Calculated properties

Compound; Space group; System; Theory; Remark; Result
amorphous SiO2 with 4.1 OH per nm²; -; "reaction [CHO2]* + MoO2Cl2 → Cl* + [CHO2]MoO2Cl at a full inhibitor layer of HCOOH (bound by HCOOH + OH* → CHO2* + H2O; 4.1 per nm²), 1.45 nm² cell"; HSE06-D3(BJ)//r²SCAN+rVV10; "not checked against measurements; one patch of a glass that a learned potential made; the slab has a lower form"; "adsorbed-product state energy with respect to the isolated reactants -0.31 eV; energy of the separated products relative to the separated reactants 0.40 eV"
hexagonal Ca-Zn-Pb compound CaZnPb; P6_3/mmc, No. 194; at the r2SCAN equilibrium geometry; r²SCAN + Boltzmann transport with a constant mean free path; "this method missed its lab check; the mean Hall coefficient's sign depends on the scattering that is assumed; so anisotropic that a polycrystal's value can lie far from the mean"; "normal Hall coefficient at 295 K (low field along a, negative for n-type conduction) -67.3 ×10⁻¹⁰ m³/C; low-field ordinary Hall coefficient R_H at 295 K for B ∥ c -20.3 ×10⁻¹⁰ m³/C; ordinary Hall coefficient R_0 in the weak-field limit at 295 K, averaged over directions (negative for electron-like carriers) -51.6 ×10⁻¹⁰ m³/C"
monoclinic HfO2; -; phosphorus substitutional on hafnium, spin-polarized, total moment 1 μB at charge state 0 and 0 μB at charge state -1; HISS + one-dimensional multiphonon theory with HSE06 coupling; "one charge is never the lowest (negative U); the host also self-traps holes; other routes probably dominate; such values missed their lab check badly, and real capture can be far faster"; direct multiphonon-emission cross section for valence-band hole capture at room temperature, q = -1 6.7e-21 cm²
an interstitial O2 molecule in amorphous In-Zn oxide (In:Zn = 1:1); -; at a site beside a void where it rests at charge 0 as a triplet O2 molecule, with O bonded to In at 2.60 Å, and O bonded to Zn at 2.29 Å, Zn at 2.40 Å; HSE06; "a learned potential made the glass; not checked against measurements, and a related check on crystals missed; one site in one model"; (2-/0) CTL below the CBM 0.46 eV